First-principles data

Compound & Symmetry & System & Functional & Ionization potential [eV] \\
\hline
chalcopyrite zinc germanium arsenide(110) slab & - & t_film = 7.9 Å & PBE0@PBE & 5.62 \\
stannous fluoride(111) slab & Fm-3m & t_film = 6.7 Å & LAK & 5.65 \\